Simulation summary

We ran mBEEF on RbRaF6 (space group Pm-3, No. 200) (+2% uniaxial strain along [001]) and found that its density of electronic states g(E) within roughly 0.2 eV on either side of the Fermi level is 1.399 states/eV per atom.
When In3BN2P2 (space group P-4m2, No. 115) is calculated with OFR2, the density of electronic states g(E) within roughly 0.2 eV on either side of the Fermi level is 0.113 states/eV per atom.
When AuGeSiP3 (space group Cm) (on the lattice of AgGeSiP3) is calculated with r2SCAN+rVV10, the density of electronic states g(E) within roughly 0.2 eV on either side of the Fermi level is 0.097 states/eV per atom.
We ran rVV10 on ZrWSe4 (space group P2/m, No. 10) and found that its density of electronic states g(E) within roughly 0.2 eV on either side of the Fermi level is 0.581 states/eV per atom, its Voigt–Reuss–Hill shear modulus is 26.34 GPa, its isotropic Young's modulus in the Voigt–Reuss–Hill (VRH) scheme is 65.07 GPa and its ν (Hill average) is 0.235.
We ran r²SCAN on Zr2TiPd2In3 (space group Amm2) and found that its density of electronic states g(E) within roughly 0.2 eV on either side of the Fermi level is 0.525 states/eV per atom, its spin polarization around the Fermi energy is 10.91 % and its maximum atom-resolved spin moment is 0.591 μ_B.
We ran HSEsol on TaV2W3C3 (space group P3m1, No. 156) and found that its density of electronic states g(E) within roughly 0.2 eV on either side of the Fermi level is 0.315 states/eV per atom.
When CaAuInGa (space group C2/m, No. 12) (at 4.5 GPa) is calculated with r²SCAN, the density of electronic states g(E) within roughly 0.2 eV on either side of the Fermi level is 0.284 states/eV per atom.
When CaAu2P (space group Cm, No. 8) is calculated with r²SCAN, the density of electronic states g(E) within roughly 0.2 eV on either side of the Fermi level is 0.415 states/eV per atom, the ⟨vF⟩ is 4.517 10⁵ m/s, the orientationally averaged unscreened plasma frequency is 3.492 eV and the mean ρ0 × λ over crystal directions is 20.69 10⁻¹⁶ Ω m².